* Ta(C$_2$H$_4$)F$_4$(ads) on Al$_3$Ta(110) with Al termination: rev-vdW-DF2 (remark: some starts fell apart, so it may be short-lived) nearest surface Al distance from adsorbate Ta 2.89 Å, shortest adsorbate-surface Ta-Ta bond length 3.00 Å, nearest surface Al distance from adsorbate C 2.22 Å, nearest surface Al distance from adsorbate F 1.78 Å, longest Ta–C bond in the adsorbed species 2.29 Å, intra-adsorbate C–C bond length 1.49 Å